Calculated properties

r2SCAN run on (100)-oriented SnK2Te3 surface [Cmce] finished: E_surf = 0.26 J/m2
r2SCAN+rVV10 run on BiCd4KAs4 [P2/m] finished: cell volume per atom = 25.3 Å³ per atom
r2SCAN run on Nb6Mn6BeSi3As2 [P3] finished: bulk modulus B = 154 GPa
r2SCAN run on (100)-oriented TaTi2O2N3 surface [Cmcm] finished: E_surf = 1.14 J/m2
r2SCAN+rVV10 run on LaSi3As5 [R3m] finished: cell volume per atom = 23.2 Å³ per atom
r2SCAN run on Cr2MnGe [Ama2] finished: maximum local magnetic moment = 3.15 Bohr magnetons, magnetization = 0.60 T, magnitude of the spin polarisation P at the Fermi energy = 39 %
r2SCAN run on Li3GaP2 [Cmce] finished: total magnetic moment per atom = 0.00 Bohr magnetons per atom
PBEsol+DMFT at 600 K with a fixed double counting, paramagnetic run on Nb5Se8 [C2/m] finished: DMFT gap in the paramagnetic phase = 0.0 eV, correlation-induced mass enhancement calculated with DMFT = 1.30, electronic specific heat coefficient γ per formula unit from dynamical mean-field theory = 11.6 mJ/(mol K²), maximum DMFT instantaneous local moment √⟨m_z²⟩ = 1.83 Bohr magnetons, max. long-lived local moment m_z (DMFT, PM phase) = 0.59 Bohr magnetons
r2SCAN+rVV10 run on (211)-oriented HgSe surface [Pnma] finished: E_surf = 0.36 J/m2
r2SCAN run on (331)-oriented MgCu2-type Ni2Y surface, nonmagnetic calculation finished: E_surf = 1.61 J/m2
r2SCAN+rVV10 run on Zn2InCrS5 [I4122] finished: density = 4.29 g/cm³, energy above the convex hull of competing phases = 101 meV atom⁻¹, cohesive energy of the solid = 3.65 eV per atom
r2SCAN run on Sc2Ta3Ir5 [Cmcm] finished: formation enthalpy = -0.75 eV per atom
r2SCAN run on AlNaH4 [Imma] finished: shear modulus = 8 GPa, E-modulus = 20 GPa
r2SCAN run on AgSr2F7 [P-1], nonmagnetic calculation finished: density = 4.81 g/cm³, cohesive energy of the solid = 4.28 eV per atom
r2SCAN run on Ag2GeO3 [Cmc21] finished: electronic part of the relative permittivity at the r²SCAN level = 5.29
PBEsol+DMFT at 600 K with a fixed double counting run on Ti2Sn [P63/mmc], double counting: fixed, bands: pbesol, kelvin: 600 finished: magnetic-ion PDOS normalized to the total DOS at the poorer DMFT gap edge (0 when the gap is absent or determined by a wide band) = 0.00 %
r2SCAN run on Au4TbAg4K5F32 [P4] (remark: 4f moments left out) finished: total magnetic moment per atom = 0.00 Bohr magnetons per atom
r2SCAN run on VHfAlO6 [P21/c] finished: cell volume per atom = 10.0 Å³ per atom
r2SCAN+rVV10 run on TiNiYS5 [P3] finished: cell volume per atom = 19.9 Å³ per atom
PBEsol+DMFT at 600 K with a fixed double counting run on MgNiTi4N6 [C2/m], double counting: fixed, bands: pbesol, kelvin: 600 finished: magnetic-ion PDOS normalized to the total DOS at the poorer DMFT gap edge (0 when the gap is absent or determined by a wide band) = 0.00 %
r2SCAN+rVV10 run on NiSe4 [I4/mmm] finished: formation enthalpy = 0.13 eV per atom
r2SCAN run on AlMn2C [P63/mmc] finished: shear modulus = 111 GPa, E-modulus = 271 GPa
PBEsol+DMFT at 600 K, paramagnetic run on Ti2ScN2 [Immm] finished: correlation-induced mass enhancement calculated with DMFT = 1.14, electronic specific heat coefficient γ per formula unit from dynamical mean-field theory = 6.9 mJ/(mol K²), instantaneous on-site magnetic moment m_inst (DMFT) = 1.49 Bohr magnetons, DMFT local moment m_loc on long timescales = 0.10 Bohr magnetons, DMFT gap in the paramagnetic phase = 0.0 eV
r2SCAN run on ReNaSiO6 [P-1] finished: cell volume per atom = 15.3 Å³ per atom